Simulation summary

Calculations on a (001) slab of Ba2 Hf1 O4 (I4/mmm, No. 139) (t_film = 13.6 Å) with HSE06@PBE yield a computed energy band gap of 4.0 eV.